Computed values

Task: estimate the AM05 result for MnB$_4$ (manganese tetraboride) [Pnnm] (under uniaxial strain of +2.25% in the [100] direction).
Answer: density of states within about 0.2 eV of the Fermi energy 0.228 states/eV per atom, spin polarization near the Fermi level -3.34 % and largest local magnetic moment (spin contribution) 0.530 Bohr magnetons

Q: What does r2SCAN+SOC give for AgPd$_2$ [I4/mmm]?
A: The density of states within about 0.2 eV of the Fermi energy is 0.920 states/eV per atom.

Q: What does DFT (r2SCAN) give for Ca2AuCu4As3 [P-4m2] (+2.4% biaxial strain in the (001) plane)?
A: The density of states within about 0.2 eV of the Fermi energy is 0.301 states/eV per atom and the average in-plane normal stress (+ tensile, − compressive) is 1.958 GPa.

Task: estimate the hybrid DFT (HSE06) result for Cu$_3$Rh$_5$ [Cmmm].
Answer: density of states within about 0.2 eV of the Fermi energy 0.745 states/eV per atom, G$_{Hill}$ 87.25 GPa, VRH-averaged elastic modulus E 230.4 GPa, ν$_{VRH}$ 0.321, polycrystalline longitudinal elastic wave velocity v$_l$ 5.433 km s⁻¹ and polycrystalline transverse sound velocity 2.792 km s⁻¹

Task: estimate the WC result for B2 RuTi [Pm$\bar{3}$m] (under uniaxial strain of -1% in the [111] direction).
Answer: density of states within about 0.2 eV of the Fermi energy 0.265 states/eV per atom, average band velocity magnitude at E$_F$ 6.720 10⁵ m/s, strain energy E$_s$ 1.093 meV atom⁻¹ and axial stress under uniaxial loading (tensile positive) -2.497 GPa

Q: What does DFT (PBEsol) give for Hf4GaGeC2 [P-6m2]?
A: The density of states within about 0.2 eV of the Fermi energy is 0.332 states/eV per atom.

Q: What does PBEsol+SOC give for Cu$_2$NiCo$_3$ [P4mm] (+1% biaxial strain parallel to (001))?
A: The density of states within about 0.2 eV of the Fermi energy is 0.969 states/eV per atom, the largest local magnetic moment (spin contribution) is 1.610 Bohr magnetons and the magnitude of the largest atomic orbital magnetic moment is 0.081 Bohr magnetons.

Q: What does DFT (PBEsol) give for Al$_2$Cr$_3$MoC$_2$ [P3m1] (+1% biaxial strain parallel to (10$\bar{1}$0))?
A: The density of states within about 0.2 eV of the Fermi energy is 0.780 states/eV per atom, the strain energy E$_s$ is 3.105 meV atom⁻¹ and the average in-plane normal stress (+ tensile, − compressive) is 4.203 GPa.